Simulation summary

formula, space group, case, method, remark, E_vac − E_F [eV]
Zr2S3(11-20) surface, "R-3, #148", 9.2 Å thin film, DFT-HSE06, -, 4.62
NbTi5C6(0 1 0) surface, "C2/m, #12", 9.2 Å thin film, DFT-r2SCAN, -, 3.70
Ba2MgAu6Al, -, "thin (11-20)-oriented layer, thickness ≈ 10 Å, indices referred to the ordered cell, Pt substituted for the outermost Au", DFT-r2SCAN, -, 3.48
Y2GeAs, -, "(010) film, about 11 Å thick (on the ordered crystal's own axes), with Sc for the outermost Y", HLE17, "doubtful: the run may have ended in a false, metastable or unconverged electronic or spin state", 5.27
Sc2RhGa3(10-10) surface, "P6_3/mmc, #194", 4.5 Å thin film, HSE12s, -, 3.55
Nb2W(0 0 1) surface, "I4/mmm, #139", 9.7 Å thin film, DFT (LDA), -, 3.44
MoCo2Pt, -, "thin (100)-oriented layer, around 7 angstroms thick, outermost cobalt swapped out for nickel", DFT-r2SCAN, doubtful, 4.97
SrMg6La5, -, "(001) film, about 8 Å thick ({110} on the underlying cubic axes), with Lu for the outermost La", optB88-vdW, -, 2.91
Ca4Pt3(10-11) surface, "R-3m, #166", 4.1 Å thin film, DFT-r2SCAN, -, 2.19
BaCaPt(1 0 0) surface, "P4/nmm, #129", 11.8 Å thin film, DFT-HSE06, -, 2.62
BaZnGa(0 1 0) surface, "Pnma, #62", 7.3 Å thin film, vdW-DF2, -, 3.21
Ag3ZnIn3(0001) surface, "P6_3/mmc, #194", 11.1 Å thin film, r2SCAN+D3(BJ)-ATM, -, 4.18
Sr5Ca(0 1 0) surface, "Pmmn, #59", 18.7 Å thin film, rev-vdW-DF2, -, 2.52
Ta2NiGe(0 1 0) surface, "P2_1/m, #11", 3.6 Å thin film, DFT-r2SCAN, -, 4.17
SrCa2Ga2(1 0 1) surface, "P4/mbm, #127", 7.7 Å thin film, BLYP, -, 1.73
Mg4Sn3(0 0 1) surface, "Immm, #71", 11.3 Å thin film, DFT-PBEsol, -, 3.48
NbPtSi(0 1 0) surface, "Pnma, #62", 7.6 Å thin film, DFT-r2SCAN, -, 4.59
NiCu4, -, "thin (110)-oriented layer, ~8 Å slab cut parallel to the {210} planes of the cubic parent structure", vdW-DF-cx, -, 4.42
Ca4AlSn3(1 0 1) surface, "I4/mcm, #140", 8.0 Å thin film, DFT-HSE06, -, 3.30
Zr2TiNb2N5(1 1 0) surface, "I4mm, #107", 8.8 Å thin film, DFT-HSE06, -, 2.57
Ti2Co3Al(1 0 0) surface, "Cmmm, #65", 4.1 Å thin film, r2SCAN+rVV10, doubtful, 4.54
MgZrSb2(10-10) surface, "P-3m1, #164", 3.5 Å thin film, DFT-PBEsol, -, 4.43
Ta10W(0 0 1) surface, "C2/m, #12", 18.5 Å thin film, DFT (LDA), -, 3.73
PdCu4Zn5(1 1 0) surface, "P4/mmm, #123", 8.3 Å thin film, r2SCAN+D3(BJ), "doubtful: the cells may differ in a second way, such as a distortion that only some of them made, so their differences needn't come from the stated change", 4.72